First-principles data

formula  space group  case  method  remark  result
Ba2PtAl(11-20) slab  R3m, no. 160  film thickness 4.4 Å  DFT (LDA)  doubtful  average DOS within approximately ±0.2 eV of the Fermi level 0.606 states/eV per atom
Pt5Au(110) slab  P4/mmm, no. 123  film thickness 3.9 Å  HISS  doubtful: it includes the strain energy of another functional's geometry  surface formation energy 1.98 J/m^2
NiVO4(110) slab  C2/c, no. 15  film thickness 9.0 Å  DFT (r2SCAN)  -  surface formation energy 0.76 J/m^2
Ir2NiO6(100) slab  P42/mnm, no. 136  film thickness 4.4 Å  DFT (LDA)  -  net spin moment 0.12 Bohr magnetons per atom
TaNb6Mo2(100) slab  C2/m, no. 12  film thickness 9.7 Å  r2SCAN+SOC  -  workfunction 3.77 eV
SrMg2CrN4(010) slab  Pmn21, no. 31  film thickness 11.2 Å  hybrid DFT (HSE06)  -  E_vac − E_CBM 2.12 eV
RuNiCu2Al4  Amm2  neutral Ni-on-Ru antisite, 32-atom cell, from the pure elements  hybrid DFT (HSE06)  doubtful: it includes the strain energy of another functional's geometry  defect formation enthalpy ΔH_f 0.82 eV
Cd5ZnS6  Pm  neutral Cd vacancy (site 5 of 5), 24-atom cell, from the pure elements  hybrid DFT (HSE06)  doubtful: it includes the strain energy of another functional's geometry  defect formation enthalpy ΔH_f 4.80 eV
KAgReBr3Cl3  P1, no. 1  -  TM  -  maximum local spin moment 2.317 μ_B
HfMoAs  P-62m  (10-10) surface, 6.1 Å film  DFT (r2SCAN)  -  workfunction 4.05 eV
Hf2CrN3  Immm  neutral H interstitial, 30-atom cell  DFT (r2SCAN)  -  average DOS within approximately ±0.4 eV of the Fermi level 0.265 states/eV per atom; spin polarization ratio near the Fermi energy -1.77 %; net μ_spin per cell 12.92 μ_B; maximum local spin moment 2.966 μ_B
Sc2ZrAl6  P6/mmm, no. 191  Ta_Zr center, 1/6 substitution  DFT (LDA)  doubtful: it includes the strain energy of another functional's geometry  substitution energy 1.40 eV
Ti2Mo2Se7Te  Pm, no. 6  -  r2SCAN-L  doubtful: it includes the strain energy of another functional's geometry  E_form -0.77 eV atom⁻¹
barium tellurate  P21/c, no. 14  H_O center (site 3 of 4), 1/32 substitution  r2SCAN0  -  theoretical maximum gap around the Fermi energy 3.018 eV; theoretical gap between the highest occupied and lowest unoccupied levels 3.018 eV; net μ_spin per cell 1 μ_B; maximum local spin moment 0.193 μ_B
In8P3As2Sb3  Cm, no. 8  V_In (q = 0) center (site 3 of 8), calculated in a cell of 48 atoms  DFT-PBEsol  -  average outward movement of the atoms coordinating the defect site -0.234 Å; maximum host-atom displacement 0.643 Å
ZrNb3O6  R-3, no. 148  Sc_Zr center, 1/4 substitution  r2SCAN+D3(BJ)  -  net μ_spin per cell 1 μ_B; maximum local spin moment 0.129 μ_B
Sr2MgAg3Bi4  P-4m2, no. 115  Mg_i (q = 0) center, calculated in a cell of 30 atoms  DFT-PBEsol  -  average DOS within approximately ±0.4 eV of the Fermi level 0.326 states/eV per atom
ZrSn2Se6  P-3m1, no. 164  -  HSE06+D3(BJ)  -  theoretical maximum gap around the Fermi energy 1.114 eV; theoretical gap between the highest occupied and lowest unoccupied levels 1.114 eV
Pt9In2Bi  P4/mmm, no. 123  V_Pt (q = 0) center (site 2 of 4), calculated in a cell of 24 atoms  HISS  -  average DOS within approximately ±0.4 eV of the Fermi level 0.303 states/eV per atom
MgPd2Cu  Fm-3m  -  hybrid DFT (HSE06)  -  average DOS within approximately ±0.2 eV of the Fermi level 0.133 states/eV per atom
In3Ga5P8  Fmm2, no. 42  Zn_Ga center (site 1 of 4), 1/10 substitution  hybrid DFT (HSE06)  -  theoretical maximum gap around the Fermi energy 1.879 eV; theoretical gap between the highest occupied and lowest unoccupied levels 0.000 eV
Rb5AgSb2  R-3m, no. 166  V_Ag (q = 0) center, calculated in a cell of 32 atoms  DFT (r2SCAN)  -  average outward movement of the atoms coordinating the defect site -0.126 Å; maximum host-atom displacement 0.126 Å
ZnCdHgO3  C2/m, no. 12  -  MACE-MPA-0 (machine-learned potential)  -  isotropic shear modulus μ (Hill approximation) 24.01 GPa; Young's modulus (Voigt–Reuss–Hill average) 66.89 GPa; maximum zone-centre phonon frequency ω_max of the modelled cell 623.5 cm-1; Poisson's ratio (Hill) 0.393; isotropic aggregate V_P 4.051 km s⁻¹; S-wave velocity of the polycrystalline material 1.702 km s⁻¹
SnMoSe4  Cm, no. 8  V_Se (q = 0) center (next to 2 Mo and 1 Sn), relative to the pure elements, supercell of 36 atoms  rVV10  -  defect formation enthalpy ΔH_f 1.18 eV